Within DFT (LDA), Co2GeRuSi2 (space group P4mm, no. 99) (remark: doubtful: it includes the strain energy of another functional's geometry) is found to have a formation energy of -0.40 eV/atom.
NaLi2VO4 (sodium lithium vanadium oxide) (space group I-42m, no. 121) was studied in RPA@r²SCAN, where its formation energy equals -2.39 eV/atom.
Within DFT (PBEsol), B2BaO7Sb2 (space group R32, no. 155) is found to have an electron effective mass of 0.63 m_e.
Within r²SCAN+D3(BJ)-ATM, Hg4SSeTe2 (space group I-42m) is found to have a formation energy of -0.20 eV/atom.